Calculated properties

hafnium oxide (HfO2) (#29), complex formed by a nitrogen-for-oxygen substitution and a nitrogen-for-oxygen substitution (NO–NO), charge +1, spin 1/2, on the O site with 3 Hf at a mean 2.10 Å and the O site with 3 Hf at a mean 2.10 Å, about C1 symmetry, nucleus: O with 4 Hf at 2.11 to 2.25 Å, 3.14 Å from the atom with the most spin / r2SCAN on HSE06 geometries (remark: the electron may be partly the host's own) / ¹⁷O NQCC: -0.93 MHz / Voronoi spin population of the atom: 0.007 electrons